Within PBEsol, K2S3 (space group Cmc2_1) is found to have a calculated E_g^dir of 1.302 eV.